S5Se3Sn4 (Cm, no. 8), uniaxial [100] strain of -0.8% / PBEsol (remark: doubtful) / hole effective mass mh* harmonically averaged over directions: 0.551 m_e